Simulation summary

| compound | symmetry | system | functional | remark | result |
|---|---|---|---|---|---|
| Ta2PdSe6 | C2/m | r2SCAN structure, axes b < c < a | r²SCAN | without dispersion, so weakly bound layers or chains may lie too far apart | resistivity × mean free path (constant MFP, based on direction-averaged conductivity) 94.5 ×10⁻¹⁶ Ω m² |
| hexagonal lanthanum lead arsenide (La5Pb3As) | P63/mcm, #193 | cell and coordinates from the r²SCAN meta-GGA | HSE06 | its Fermi surface is small, so slight doping could change this greatly; this method found a gap on its coarse mesh, which may be false | resistivity–mean free path product for transport along a, constant-λ approximation 451 ×10⁻¹⁶ Ω m²; ρ₀λ product along c (constant mean free path approximation) 299 ×10⁻¹⁶ Ω m²; resistivity × mean free path (constant MFP, based on direction-averaged conductivity) 385 ×10⁻¹⁶ Ω m² |
| hexagonal barium chromium nitride (Ba3CrN3) | P63/m, #176 | cell and coordinates from the r²SCAN meta-GGA | LAK | the structure isn't fully relaxed | resistivity–mean free path product for transport along a, constant-λ approximation 1960 ×10⁻¹⁶ Ω m²; ρ₀λ product along c (constant mean free path approximation) 39.7 ×10⁻¹⁶ Ω m²; resistivity × mean free path (constant MFP, based on direction-averaged conductivity) 114 ×10⁻¹⁶ Ω m² |
| tetragonal barium iridium germanide (BaIrGe3) | I4mm, #107 | cell and coordinates from the r²SCAN meta-GGA | LAK | - | resistivity–mean free path product for transport along a, constant-λ approximation 24.7 ×10⁻¹⁶ Ω m²; ρ₀λ product along c (constant mean free path approximation) 15.6 ×10⁻¹⁶ Ω m²; resistivity × mean free path (constant MFP, based on direction-averaged conductivity) 20.6 ×10⁻¹⁶ Ω m² |
| cubic OsAl intermetallic | Pm-3m, #221 | - | PBEsol | not checked against measurements | ρ₀λ product (constant mean free path approximation) 5.51 ×10⁻¹⁶ Ω m² |
| tetragonal scandium nickel silicide (ScNi2Si2) | I4/mmm, #139 | cell and coordinates from the r²SCAN meta-GGA | LAK | - | resistivity–mean free path product for transport along a, constant-λ approximation 11.2 ×10⁻¹⁶ Ω m²; ρ₀λ product along c (constant mean free path approximation) 6.61 ×10⁻¹⁶ Ω m²; resistivity × mean free path (constant MFP, based on direction-averaged conductivity) 9.11 ×10⁻¹⁶ Ω m² |
| orthorhombic NbRh intermetallic | Pmma, #51 | - | TASK | not checked against measurements; the lattice has imaginary phonons at 295 K in one or more functionals | resistivity–mean free path product for transport along a, constant-λ approximation 11.7 ×10⁻¹⁶ Ω m²; ρ₀λ product along b (constant mean free path approximation) 6.67 ×10⁻¹⁶ Ω m²; ρ₀λ product along c (constant mean free path approximation) 7.46 ×10⁻¹⁶ Ω m²; directionally averaged resistivity–mean free path product, constant-λ approximation 8.12 ×10⁻¹⁶ Ω m² |
| α′-Ag3In | - | - | TASK | not checked against measurements | ρ₀λ product (constant mean free path approximation) 9.07 ×10⁻¹⁶ Ω m² |
| hexagonal NbAu2 intermetallic | P6/mmm, #191 | cell and coordinates from the r²SCAN meta-GGA | HSE06 | the lattice has imaginary phonons at 295 K in one or more functionals | resistivity–mean free path product for transport along a, constant-λ approximation 36.0 ×10⁻¹⁶ Ω m²; ρ₀λ product along c (constant mean free path approximation) 9.43 ×10⁻¹⁶ Ω m²; resistivity × mean free path (constant MFP, based on direction-averaged conductivity) 18.6 ×10⁻¹⁶ Ω m² |
| RhSn2 | I4/mcm | r2SCAN structure | r2SCAN with spin–orbit coupling | - | resistivity–mean free path product for transport along a, constant-λ approximation 14.2 ×10⁻¹⁶ Ω m²; ρ₀λ product along c (constant mean free path approximation) 20.0 ×10⁻¹⁶ Ω m²; resistivity × mean free path (constant MFP, based on direction-averaged conductivity) 15.7 ×10⁻¹⁶ Ω m² |
| orthorhombic molybdenum platinum silicide (MoPt2Si3) | Pmc21, #26 | r2SCAN-relaxed structure, a < c < b | r2SCAN with spin–orbit coupling | - | resistivity–mean free path product for transport along a, constant-λ approximation 20.8 ×10⁻¹⁶ Ω m²; ρ₀λ product along b (constant mean free path approximation) 53.1 ×10⁻¹⁶ Ω m²; ρ₀λ product along c (constant mean free path approximation) 19.6 ×10⁻¹⁶ Ω m²; resistivity × mean free path (constant MFP, based on direction-averaged conductivity) 25.4 ×10⁻¹⁶ Ω m² |
| Ti2AlC MAX phase | P63/mmc | r2SCAN structure | PBEsol | - | resistivity–mean free path product for transport along a, constant-λ approximation 12.6 ×10⁻¹⁶ Ω m²; ρ₀λ product along c (constant mean free path approximation) 54.7 ×10⁻¹⁶ Ω m²; resistivity × mean free path (constant MFP, based on direction-averaged conductivity) 16.9 ×10⁻¹⁶ Ω m² |
| cubic LiPdAl2 intermetallic | Fm-3m, #225 | cell and coordinates from the r²SCAN meta-GGA | HSE06 | - | ρ₀λ product (constant mean free path approximation) 10.8 ×10⁻¹⁶ Ω m² |
| orthorhombic copper cadmium arsenide (Cu7Cd4As) | Pnnm, #58 | structure optimized with r2SCAN, axes chosen so that b > a > c | r2SCAN with spin–orbit coupling | - | resistivity–mean free path product for transport along a, constant-λ approximation 19.0 ×10⁻¹⁶ Ω m²; ρ₀λ product along b (constant mean free path approximation) 16.2 ×10⁻¹⁶ Ω m²; ρ₀λ product along c (constant mean free path approximation) 17.2 ×10⁻¹⁶ Ω m²; resistivity × mean free path (constant MFP, based on direction-averaged conductivity) 17.4 ×10⁻¹⁶ Ω m² |
| tetragonal calcium nickel germanide (CaNi2Ge2) | I4/mmm, #139 | - | PBEsol | not checked against measurements | resistivity–mean free path product for transport along a, constant-λ approximation 9.00 ×10⁻¹⁶ Ω m²; ρ₀λ product along c (constant mean free path approximation) 11.2 ×10⁻¹⁶ Ω m²; directionally averaged resistivity–mean free path product, constant-λ approximation 9.63 ×10⁻¹⁶ Ω m² |
| cubic ZrCu2Zn intermetallic | Fm-3m, #225 | cell and coordinates from the r²SCAN meta-GGA | r2SCAN with spin–orbit coupling | - | ρ₀λ product (constant mean free path approximation) 15.1 ×10⁻¹⁶ Ω m² |
| LaPdAs | P63/mmc | r2SCAN structure | LAK | its Fermi surface is small, so slight doping could change this greatly | resistivity–mean free path product for transport along a, constant-λ approximation 135 ×10⁻¹⁶ Ω m²; ρ₀λ product along c (constant mean free path approximation) 499 ×10⁻¹⁶ Ω m²; resistivity × mean free path (constant MFP, based on direction-averaged conductivity) 178 ×10⁻¹⁶ Ω m² |
| δ-Ga3Ni5 | - | structure optimized with r2SCAN, axes chosen so that b > a > c | LAK | - | resistivity–mean free path product for transport along a, constant-λ approximation 11.0 ×10⁻¹⁶ Ω m²; ρ₀λ product along b (constant mean free path approximation) 17.4 ×10⁻¹⁶ Ω m²; ρ₀λ product along c (constant mean free path approximation) 12.7 ×10⁻¹⁶ Ω m²; resistivity × mean free path (constant MFP, based on direction-averaged conductivity) 13.2 ×10⁻¹⁶ Ω m² |
| cubic lithium copper silicide (LiCu2Si) | Fm-3m, #225 | - | TASK | not checked against measurements | ρ₀λ product (constant mean free path approximation) 9.20 ×10⁻¹⁶ Ω m² |
| D022 Al3V | I4/mmm | D022 structure | PBEsol | not checked against measurements | resistivity–mean free path product for transport along a, constant-λ approximation 81.7 ×10⁻¹⁶ Ω m²; ρ₀λ product along c (constant mean free path approximation) 52.4 ×10⁻¹⁶ Ω m²; directionally averaged resistivity–mean free path product, constant-λ approximation 68.9 ×10⁻¹⁶ Ω m² |
| IrSn4 | Ccce | r2SCAN structure, axes c < a < b | LAK | - | resistivity–mean free path product for transport along a, constant-λ approximation 18.3 ×10⁻¹⁶ Ω m²; ρ₀λ product along b (constant mean free path approximation) 27.1 ×10⁻¹⁶ Ω m²; ρ₀λ product along c (constant mean free path approximation) 18.9 ×10⁻¹⁶ Ω m²; resistivity × mean free path (constant MFP, based on direction-averaged conductivity) 20.8 ×10⁻¹⁶ Ω m² |
| hexagonal zirconium germanide (Zr5Ge3) | P63/mcm, #193 | cell and coordinates from the r²SCAN meta-GGA | HSE06 | - | resistivity–mean free path product for transport along a, constant-λ approximation 32.7 ×10⁻¹⁶ Ω m²; ρ₀λ product along c (constant mean free path approximation) 19.5 ×10⁻¹⁶ Ω m²; resistivity × mean free path (constant MFP, based on direction-averaged conductivity) 26.7 ×10⁻¹⁶ Ω m² |
| hexagonal barium platinum antimonide (BaPtSb) | P-6m2, #187 | cell and coordinates from the r²SCAN meta-GGA | PBEsol | without dispersion, so weakly bound layers or chains may lie too far apart | resistivity–mean free path product for transport along a, constant-λ approximation 13.3 ×10⁻¹⁶ Ω m²; ρ₀λ product along c (constant mean free path approximation) 61.0 ×10⁻¹⁶ Ω m²; resistivity × mean free path (constant MFP, based on direction-averaged conductivity) 17.9 ×10⁻¹⁶ Ω m² |
| monoclinic hafnium copper silicide (Hf4CuSi4) | C2/m, #12 | relaxed using the r2SCAN functional, b the shortest axis and a the longest | LAK | - | resistivity × mean free path (constant MFP, based on direction-averaged conductivity) 21.3 ×10⁻¹⁶ Ω m² |
| NaMo6Se8 | R-3 | r2SCAN structure | HSE06 | - | resistivity–mean free path product for transport along a, constant-λ approximation 43.2 ×10⁻¹⁶ Ω m²; ρ₀λ product along c (constant mean free path approximation) 73.3 ×10⁻¹⁶ Ω m²; resistivity × mean free path (constant MFP, based on direction-averaged conductivity) 50.1 ×10⁻¹⁶ Ω m² |
| CsCl-type BeNi | - | - | r2SCAN with spin–orbit coupling | not checked against measurements; the lattice has imaginary phonons at 295 K in one or more functionals | ρ₀λ product (constant mean free path approximation) 7.65 ×10⁻¹⁶ Ω m² |
| Pd2Sb | Cmc21 | r2SCAN structure, axes a < c < b | PBEsol | - | resistivity–mean free path product for transport along a, constant-λ approximation 25.2 ×10⁻¹⁶ Ω m²; ρ₀λ product along b (constant mean free path approximation) 28.0 ×10⁻¹⁶ Ω m²; ρ₀λ product along c (constant mean free path approximation) 30.0 ×10⁻¹⁶ Ω m²; resistivity × mean free path (constant MFP, based on direction-averaged conductivity) 27.6 ×10⁻¹⁶ Ω m² |
| rhombohedral sodium tin arsenide (NaSn2As2) | R-3m, #166 | cell and coordinates from the r²SCAN meta-GGA | HSE06 | without dispersion, so weakly bound layers or chains may lie too far apart | resistivity–mean free path product for transport along a, constant-λ approximation 29.7 ×10⁻¹⁶ Ω m²; ρ₀λ product along c (constant mean free path approximation) 62.8 ×10⁻¹⁶ Ω m²; resistivity × mean free path (constant MFP, based on direction-averaged conductivity) 36.1 ×10⁻¹⁶ Ω m² |
| hexagonal strontium nickel germanide (SrNi2Ge) | P63/mmc, #194 | cell and coordinates from the r²SCAN meta-GGA | r2SCAN with spin–orbit coupling | - | resistivity–mean free path product for transport along a, constant-λ approximation 7.58 ×10⁻¹⁶ Ω m²; ρ₀λ product along c (constant mean free path approximation) 94.0 ×10⁻¹⁶ Ω m²; resistivity × mean free path (constant MFP, based on direction-averaged conductivity) 10.9 ×10⁻¹⁶ Ω m² |
| hexagonal barium nickel silicide (Ba2NiSi3) | P-62m, #189 | cell and coordinates from the r²SCAN meta-GGA | LAK | - | resistivity–mean free path product for transport along a, constant-λ approximation 86.8 ×10⁻¹⁶ Ω m²; ρ₀λ product along c (constant mean free path approximation) 13.3 ×10⁻¹⁶ Ω m²; resistivity × mean free path (constant MFP, based on direction-averaged conductivity) 30.5 ×10⁻¹⁶ Ω m² |
| A15 SbV3 | - | cell and coordinates from the r²SCAN meta-GGA | r2SCAN with spin–orbit coupling | - | ρ₀λ product (constant mean free path approximation) 31.7 ×10⁻¹⁶ Ω m² |
| LaNiSi2 | Cmcm | r2SCAN structure, axes c < a < b | HSE06 | - | resistivity–mean free path product for transport along a, constant-λ approximation 14.9 ×10⁻¹⁶ Ω m²; ρ₀λ product along b (constant mean free path approximation) 21.7 ×10⁻¹⁶ Ω m²; ρ₀λ product along c (constant mean free path approximation) 12.0 ×10⁻¹⁶ Ω m²; resistivity × mean free path (constant MFP, based on direction-averaged conductivity) 15.3 ×10⁻¹⁶ Ω m² |